Al2S3 (space group Pbcn) by DFT-HSE06 → mass per unit volume 2.986 g/cm³, mean NN distance 2.363 angstrom, a 8.819 angstrom, lattice parameter b 6.073 angstrom, lattice constant c 6.235 angstrom, mean bond length between the Al site and its 6 nearest neighbours 2.425 angstrom; vs measured: Al2S3 (wurtzite, P63mc): density = 2.55 g/cm³
zinc blende AlSb, ε_[110] = +1%, uniaxial by DFT-r2SCAN → mass per unit volume 4.158 g/cm³, mean NN distance 2.678 angstrom, minimum first-shell distance around Al 2.678 angstrom, largest Al–ligand distance in the first coordination shell 2.686 angstrom, strain averaged over the two transverse directions -0.246 %; vs measured: unstrained AlSb (cubic, F-43m): density = 4.26 g/cm³ (298 K)
V6IrNi (space group Pm-3) by DFT-r2SCAN → mass per unit volume 8.897 g/cm³, mean NN distance 2.396 angstrom, a 4.701 angstrom, mean bond length between the V site and its 14 nearest neighbours 2.732 angstrom
TiW2Co (space group Imm2) by DFT-r2SCAN → mass per unit volume 13.39 g/cm³, mean NN distance 2.626 angstrom, a 3.163 angstrom, lattice parameter b 4.374 angstrom, lattice constant c 8.508 angstrom, mean first-shell distance ⟨R⟩ for the W site 2.784 angstrom